Calculated properties

formula & space group & system & functional & remark & result \\
\hline
tetragonal ZrAl₃ & - & mercury replacing aluminum (site 3 of 3), Hg doping level: 16.7% & DFT (PBE) & - & electronic density of states near the Fermi level (within about 0.4 eV) 0.337 states/eV per atom \\
TaNbCN & P3m1 & oxygen replacing nitrogen, O doping level: 25% & DFT (r2SCAN) & - & electronic density of states near the Fermi level (within about 0.4 eV) 0.431 states/eV per atom \\
HgBa₂CuO₄ & P4/mmm & bismuth replacing mercury, sublattice concentration 1/4 & DFT-LDA & - & electronic density of states near the Fermi level (within about 0.4 eV) 0.168 states/eV per atom \\
Si₇C & C2/m & - & optB88-vdW & - & electronic density of states near the Fermi level (within about 0.4 eV) 0.082 states/eV per atom \\
TiMoN & P31m & - & DFT (PBE) & - & electronic density of states near the Fermi level (within about 0.4 eV) 0.505 states/eV per atom \\
Zr₃CN₂ & P-3m1 & - & AM05 & - & electronic density of states near the Fermi level (within about 0.4 eV) 0.290 states/eV per atom \\
TiWC₂ & R-3m & chlorine replacing carbon, sublattice concentration 1/26 & DFT (r2SCAN) & - & electronic density of states near the Fermi level (within about 0.4 eV) 0.287 states/eV per atom \\
B2 IrAl & - & neutral aluminum-on-iridium antisite defect, 32-atom host supercell & r2SCAN+rVV10 & doubtful & electronic density of states near the Fermi level (within about 0.4 eV) 0.223 states/eV per atom \\
Si₃C & P-4m2 & phosphorus replacing carbon, sublattice concentration 1/8 & GFN1-xTB (tight binding) & - & electronic density of states near the Fermi level (within about 0.4 eV) 0.090 states/eV per atom \\
WC-type MoC & - & iron replacing molybdenum, Fe doping level: 5.56% & DFT (PBE) & - & electronic density of states near the Fermi level (within about 0.4 eV) 0.239 states/eV per atom \\
rock-salt VC & Fm-3m & tantalum replacing vanadium, sublattice concentration 1/16 & DFT (r2SCAN) & - & electronic density of states near the Fermi level (within about 0.4 eV) 0.522 states/eV per atom \\
Ge₄Si₃C₃ & Cm & antimony replacing germanium (site 3 of 4), sublattice concentration 1/12 & DFT (PBEsol) & - & electronic density of states near the Fermi level (within about 0.4 eV) 0.184 states/eV per atom \\
Ir₂PtCoSi₄ & Pm & - & DFT-LDA & - & electronic density of states near the Fermi level (within about 0.4 eV) 0.291 states/eV per atom \\
ordered W₀.₅Mo₀.₅N & P6₃/mmc & sulfur replacing nitrogen, sublattice concentration 1/16 & DFT (PBEsol) & - & electronic density of states near the Fermi level (within about 0.4 eV) 0.441 states/eV per atom \\
BeCu3O4 & P3m1 & - & PW91 & - & electronic density of states near the Fermi level (within about 0.4 eV) 0.843 states/eV per atom; largest single-site spin moment (m_max) 0.042 μ_B \\
ordered Zr₀.₅Ti₀.₅N & R-3m & - & DFT (PBEsol) & - & electronic density of states near the Fermi level (within about 0.4 eV) 0.374 states/eV per atom \\